SrCaMgSi2O7 (P21) was studied in r2SCAN (remark: signs depend on the cell's orientation), where its electro-optic tensor element r22 equals -1.00 pm/V, its electro-optic tensor element r43 equals -0.49 pm/V, its electro-optic tensor element r32 equals -0.43 pm/V, its electro-optic tensor element r12 equals -0.33 pm/V, its electro-optic tensor element r63 equals 0.25 pm/V and its electro-optic tensor element r41 equals 0.05 pm/V.